DFT results

unsupported (001) nanosheet comprising 6 cationic layers of m-Hf0.5Zr0.5O2 (P21/c), Hf and Zr in alternate planes, 2×1 cell, bare, doped with 1 Si for Hf per 53 Å² cell, dopants in the second cation layer at the face with the lower vacuum level before doping by LDA on r2SCAN+rVV10 geometries (remark: not checked against measurements) → dissolution energy of SiO2 (α-cristobalite) with formation of monoclinic HfO2 1.294 eV per Si, doping-induced shift in the vacuum-level offset (high-E_vac side minus low-E_vac side, as assigned before doping) -0.07 eV